amorphous InGaZnO$_4$, O atom (bonded to 2 In and 1 Ga at 1.86 to 2.20 Å), defect-free, melt-quenched sample 8
functional: HSE06 on r²SCAN geometries
remark: such values missed their lab check; a learned potential made the glass
nuclear quadrupole coupling constant C_Q of ¹⁷O: 5.07 MHz